compound & method & shortest distance across [Å] & interface dipole [eV] \\
\hline
hexagonal Zr (10$\bar{1}$0)/α-ThSiO$_{4}$ (110) interface & r2SCAN+rVV10 & 2.13 & 0.249 \\